DFT results

With LDA, we obtain for the (10-17) ReW3Zr2 surface (space group R-3m, no. 166) an E_surf of 3.4 J m-2. Calculations on HfCuLuS4 (space group P4122, no. 91) with HSE06 yield a theoretical direct band gap of 1.09 eV and a theoretical SOC-corrected band gap of 1.07 eV. Calculations on CuTiO3 (space group P-1) with r2SCAN+U yield a highest magnetic moment on any atom of 0.71 μB, a Js of 0.00 T and an energy change from FM to the most stable non-FM ordering of -5 meV per magnetic atom. With r2SCAN, we obtain for LaAlC3N6 (space group R3c, no. 161) a ρ of 3.04 g/cm³, a formation energy with respect to competing phases of 81 meV/atom and a cohesive energy of the solid of 6.05 eV atom⁻¹. With r2SCAN, we obtain for SnGa2Ta5 (space group Fmmm, no. 69) a ρ of 13.91 g/cm³, a formation energy with respect to competing phases of 16 meV/atom, a cohesive energy of the solid of 6.33 eV atom⁻¹ and a density of states at the Fermi level of 0.61 per eV per atom. Calculations on the (0001) Sb9Te surface (space group P-3m1, no. 164) with r2SCAN+D4 yield an E_surf of 0.2 J m-2. Calculations on the (100) SnZnLiSbO6 surface (space group Pnn2, no. 34) with HSE06, as a correction to r2SCAN+rVV10 (remark: a learned potential puts a cut that couldn't be used 0.35 J/m² lower) yield a HSE06 depth of the valence band maximum below the vacuum level of 8.92 eV and a depth of the HSE06 conduction band minimum below the vacuum level of 5.03 eV. With r2SCAN, we obtain for the (211) Ga2Ni surface (space group I4/mmm, no. 139) (treated as non-magnetic) an E_vac − EF of 4.6 eV.